Crystal & Case & Theory & Remark & IR intensity gain per cell, expressed as a single line of equal peak height [km/mol] \\
\hline
α-cristobalite SiO2(101) with 4.9 single silanols per nm² & gain peak (mostly the O-H stretch of hydrogen-bonded OH bonded to Si) in the infrared difference spectrum (after less before, reacting groups only, field normal to the surface, 20 cm-1 line width) of the step Hf-O-H* + ZrCl4 → Hf-O-ZrCl3* + HCl (earlier: HfCl4 binds at O-H and loses Cl as HCl, then H2O replaces the grafted group's Cl with OH, releasing HCl (three times)), 1.6 nm² cell & r²SCAN+rVV10 & not checked against measurements; the product may have lower forms & 140 \\
otherwise H-terminated Si(001)-2×1 & gain peak (mostly the Si-H stretch of SiH2 bonded to Cl and Ge) in the infrared difference spectrum (after less before, reacting groups only, field normal to the surface, 20 cm-1 line width) of the step SiH2Cl2(g) → SiH2Cl* + Cl* (at neighbouring atoms of two dimers in one row (bare Ge and bare Ge)), 2.4 nm² cell & r²SCAN+rVV10 & not checked against measurements; this method's intensities are noisy on Si and Ge, and weak ones by twofold or more; the product may have lower forms & 28 \\
hydroxylated α-Al2O3(0001) surface with 15.3 bridging OH groups per nm² & gain peak (mostly the O-H stretch of hydrogen-bonded OH bonded to two Al; the lower in wavenumber of 2 such) in the infrared difference spectrum (after less before, reacting groups only, field normal to the surface, 20 cm-1 line width) of the step O-H* + Hf(MeCp)2Me(OMe) → O-Hf(MeCp)2(OMe)* + CH4, 1.4 nm² cell & r²SCAN+rVV10 & not checked against measurements; the product may have lower forms & 200 \\